Simulation summary

Al1 Ga2 In1 O6 (Cm), +0.5% biaxial strain in the (001) plane by PBE → energy relative to the unstrained cell 0.432 meV/atom, mean in-plane stress, positive in tension 1.472 GPa
Se1 Te1 Zn2 (Pm), -1.5% biaxial strain in the (001) plane by Stillinger-Weber (force field) → energy relative to the unstrained cell 5.207 meV/atom, mean in-plane stress, positive in tension -2.229 GPa